Simulation summary

r²SCAN+rVV10 with HSE06 band edges predicts that F replacing O in C9H6CrO3 in No. 11 (Wyck. 4f, x/a = 0.43, y/b = 0.06, z/c = 0.28) has a number of unpaired spins in charge state +1 of 0.00, a number of unpaired spins in charge state 0 of 1 and a number of unpaired spins in charge state -1 of 0.00.